DFT results

Compound	System	Theory	Remark	Energy of the transition state less that on the clean surface, both relative to the gas [eV]
reaction Ir(C2H4)2(acac)* → Ir(C2H4)(acac)* + C2H4* on Ir(111) precovered with 5.6 CO per nm²	1.61 nm² cell, acac: acetylacetonate	optB88-vdW//rev-vdW-DF2	the same calculation in rev-vdW-DF2 missed its lab check on clean surfaces' barriers; it binds differently on the clean surface; the clean surface's value is doubtful	0.99
dissociation of adsorbed H2O into adsorbed OH and H on Ru(0001) with 1.9 preadsorbed Cp ligands per nm²	supercell area of 1.59 nm²	r²SCAN+rVV10//rev-vdW-DF2	the same calculation in rev-vdW-DF2 missed its lab check on clean surfaces' barriers; the clean surface's cell may differ in width	-0.13
reaction Ti(N(CH3)2)2Cl2* → Ti(N(CH3)2)2Cl* + Cl* on Si-terminated C54-TiSi2(111) precovered with 13.9 H per nm²	supercell area of 1.36 nm²	r²SCAN+rVV10//rev-vdW-DF2	the same calculation in rev-vdW-DF2 missed its lab check on clean surfaces' barriers; the surface itself rearranges; may include a further rebuilding of the surface; it binds differently on the clean surface	1.29
reaction Rh(MeCp)(chd)* → Rh(MeCp)* + chd* on Rh(211) precovered with 7.3 CO per nm²	1.78 nm² cell, chd: 1,3-cyclohexadiene	RPBE//rev-vdW-DF2	the saddle has no imaginary mode on a rigid slab; the layer rearranges into a higher form than its reference, and a lower one may exist; the saddle is mainly another motion than the bond's breaking; the clean surface's value is doubtful; it binds differently on the clean surface	3.73
RhCl3* → RhCl2* + Cl* on Al/Rh-terminated RhAl(110) with 7.9 preadsorbed CH3 per nm²	supercell area of 1.01 nm²	rev-vdW-DF2	this method missed its lab check on clean surfaces' barriers	3.05
reaction Pt(PF3)2* → Pt(PF3)* + PF3* on Si-terminated PtSi(011) (axes b < a < c) precovered with 10.1 Si per nm²	supercell area of 1.58 nm²	optB88-vdW//rev-vdW-DF2	the same calculation in rev-vdW-DF2 missed its lab check on clean surfaces' barriers; it binds differently on the clean surface	-0.72
the reaction Ru(EtCp)2* + H* → Ru(EtCp)* + EtCpH* on Al-terminated RuAl(100) precovered with 13.6 H per nm²	1.61 nm² cell, EtCpH: 1-ethylcyclopentadiene	optB88-vdW//rev-vdW-DF2	the same calculation in rev-vdW-DF2 missed its lab check on clean surfaces' barriers; only an estimate, as no saddle converged; it binds differently on the clean surface; the clean surface's cell may differ in width; the clean surface's value is doubtful	-1.52
reaction HI* → H* + I* on Ni/Si-terminated NiSi(111) precovered with 6.0 I per nm²	supercell area of 1.16 nm²	RPBE//rev-vdW-DF2	the clean surface was searched harder than the layer; the clean surface's value is doubtful	1.20
reaction CO* → C* + O* on Si-terminated NbSi2(10-12) precovered with 11.7 O per nm²	supercell area of 1.53 nm²	r²SCAN+rVV10//rev-vdW-DF2	the same calculation in rev-vdW-DF2 missed its lab check on clean surfaces' barriers; the layer has a lower arrangement that the search missed; the surface itself rearranges; may include a further rebuilding of the surface	-1.00
reaction TiCpCl3* → TiCpCl2* + Cl* on Al-terminated γ-TiAl(110) precovered with 17.5 Al per nm²	supercell area of 1.37 nm²	optB88-vdW//rev-vdW-DF2	the same calculation in rev-vdW-DF2 missed its lab check on clean surfaces' barriers; it binds differently on the clean surface; the clean surface's value is doubtful	-0.36
reaction MoO2(acac)2* → MoO(acac)2* + O* on Mo(110) precovered with 4.6 NH per nm²	1.75 nm² cell, acac: acetylacetonate	RPBE//rev-vdW-DF2	the barrier may be too high, as the path starts above the reactants' lowest state; the layer rearranges into a higher form than its reference, and a lower one may exist; it binds differently on the clean surface	0.88
dissociation of adsorbed SiHCl3 into adsorbed SiHCl2 and Cl on the I-covered, Si-terminated Mo3Si(110) surface (5.9 I nm⁻²)	supercell area of 1.35 nm²	optB88-vdW//rev-vdW-DF2	the same calculation in rev-vdW-DF2 missed its lab check on clean surfaces' barriers; the layer rearranges into a higher form than its reference, and a lower one may exist; only an estimate, as no saddle converged; it binds differently on the clean surface; the clean surface's value is doubtful	2.20
Si2Cl6* scission to SiCl2SiCl3* + Cl* on Si-terminated IrSi (011) (axis convention b < a < c) precovered by 10.2 P nm⁻²	supercell area of 1.57 nm²	optB88-vdW//rev-vdW-DF2	the same calculation in rev-vdW-DF2 missed its lab check on clean surfaces' barriers; the saddle has no imaginary mode on a rigid slab; DFT didn't follow the whole path; it binds differently on the clean surface	-0.07
decomposition of Si2H6* to SiH3SiH2* + H* on Co/Si-terminated CoSi(100) preloaded with 1.9 (Cp)/nm²	supercell area of 1.56 nm²	r²SCAN+rVV10//rev-vdW-DF2	the same calculation in rev-vdW-DF2 missed its lab check on clean surfaces' barriers; the slab's lower magnetic state isn't used; the clean surface's value is doubtful; the clean surface's cell may differ in width	-0.06
the reaction Sc(MeCp)3* → Sc(cyclo[C(CH2)CHCHCHCH])(MeCp)2* + H* on Al/Sc-terminated Al3Sc(111) precovered with 2.0 (MeCp) per nm²	2.03 nm² cell	RPBE//rev-vdW-DF2	the surface itself rearranges	0.96
reaction OH* → H* + O* on Si-terminated tetragonal WSi2(112) precovered with 14.5 O per nm²	supercell area of 1.24 nm²	RPBE//rev-vdW-DF2	the layer has a lower arrangement that the search missed; the surface itself rearranges; the layer rearranges into a lower form than its reference; may include a further rebuilding of the surface	0.36
reaction H2* + F* → HF* + H* on Ru/Si-terminated CsCl-type RuSi(110) precovered with 15.4 F per nm²	supercell area of 0.97 nm²	RPBE//rev-vdW-DF2	the layer has a lower arrangement that the search missed; the surface itself rearranges; the layer rearranges into a lower form than its reference; the search may have missed a lower arrangement of the layer; may include a further rebuilding of the surface; the layer is metastable	1.15
reaction Ti(N(CH3)2)2Cl2* → Ti(CH3NCH2)(N(CH3)2)Cl2* + H* on Al-terminated Al3Ti(110) precovered with 8.6 Cl per nm²	supercell area of 1.4 nm²	r²SCAN+rVV10//rev-vdW-DF2	the same calculation in rev-vdW-DF2 missed its lab check on clean surfaces' barriers; the surface itself rearranges; may include a further rebuilding of the surface; the layer is metastable; it binds differently on the clean surface	1.34
the reaction Si3H8* → SiH3SiHSiH3* + H* on Si-terminated MnP-type RhSi(011) (axes b < a < c) precovered with 12.6 Si per nm²	1.58 nm² cell	rev-vdW-DF2	this method missed its lab check on clean surfaces' barriers; the search may have missed a lower arrangement of the layer; the clean surface was searched harder than the layer; it binds differently on the clean surface	-0.08
reaction Si2H6* → 2 SiH3* on Si-terminated CoSi2(111) precovered with 2.7 (Cp) per nm²	supercell area of 1.49 nm²	r²SCAN+rVV10//rev-vdW-DF2	the same calculation in rev-vdW-DF2 missed its lab check on clean surfaces' barriers; the barrier may be far too high, as the path may not begin at the reactant's lowest pose; the layer rearranges into a higher form than its reference, and a lower one may exist; the search may have missed a lower arrangement of the layer; the clean surface's cell may differ in width	1.27
dissociation Ni(CH2CHCH2)2* → Ni(CH2CHCH2)(CH2CCH2)* + H* on the Ni-terminated δ-Ni2Si(100) surface (axis setting b < a < c) precovered with 22.9 Ni atoms per nm²	supercell area of 1.05 nm²	r²SCAN+rVV10//rev-vdW-DF2	the same calculation in rev-vdW-DF2 missed its lab check on clean surfaces' barriers; may include the slab's own magnetism; the program warned about an electronic state; the clean surface was searched harder than the layer; only an estimate, as no saddle converged; it binds differently on the clean surface	-0.47
the reaction Si3H8* → SiH3SiHSiH3* + H* on Si-terminated TaSi2(10-12) precovered with 7.9 CH3O per nm²	1.53 nm² cell	r²SCAN+rVV10//rev-vdW-DF2	the same calculation in rev-vdW-DF2 missed its lab check on clean surfaces' barriers; the layer has a lower arrangement that the search missed; the surface itself rearranges; counts from the reactant's rearranged layer; the top may be too high, as its layer is in a higher form than the reactant's; the search may have missed a lower arrangement of the layer; may include a further rebuilding of the surface; getting through the layer probably has a higher barrier; only an estimate, as no saddle converged; it binds differently on the clean surface; further bonds break past the saddle	2.00